Ti2Al2WRu3 (P4mm)
functional: r2SCAN+SOC
ΔHf: -0.6 eV per atom

Co4MoTi5 (No. 123), +2.25% biaxial strain in the (001) plane
functional: EAM (force field)
V/N: 15 Å^3/atom